Ta2Fe3Ir (P63/mmc); DFT-r2SCAN; permittivity at 633 nm (ε1): -0.69; permittivity at 633 nm (ε2): 29
MnCoRuZn (F4̄3m); DFT-r2SCAN; permittivity at 633 nm (ε1): -0.22; permittivity at 633 nm (ε2): 32
Sr₂PtAuN (P4/mmm); DFT-r2SCAN; permittivity at 633 nm (ε1): -1.9; permittivity at 633 nm (ε2): 4.2
Ba₂TmReO₆ (Fm3̄m); DFT-r2SCAN; permittivity at 633 nm (ε1): 4.1; permittivity at 633 nm (ε2): 0.05
CoRh₂Zn (P4/mmm); DFT-r2SCAN; permittivity at 633 nm (ε1): -7.9; permittivity at 633 nm (ε2): 27
LaRuGa₂ (P2₁/m); DFT-r2SCAN; permittivity at 633 nm (ε1): 5.7; permittivity at 633 nm (ε2): 26
SrRhBi3 (Pmn21); r²SCAN+rVV10; permittivity at 633 nm (ε1): 2.0; permittivity at 633 nm (ε2): 20
Zn₅Al (Cmmm); DFT-r2SCAN; permittivity at 633 nm (ε1): -32; permittivity at 633 nm (ε2): 4.7
Mn₂RhN (R3m); DFT-r2SCAN; permittivity at 633 nm (ε1): -4.9; permittivity at 633 nm (ε2): 19
LaY₃Bi₄ (Cmmm); r²SCAN+rVV10; permittivity at 633 nm (ε1): 10; permittivity at 633 nm (ε2): 13
WRh₂Ir (Amm2); DFT-r2SCAN; permittivity at 633 nm (ε1): 20; permittivity at 633 nm (ε2): 41
Rh₄Zn₂GaGe (P4/mmm); DFT-r2SCAN; permittivity at 633 nm (ε1): 4.2; permittivity at 633 nm (ε2): 18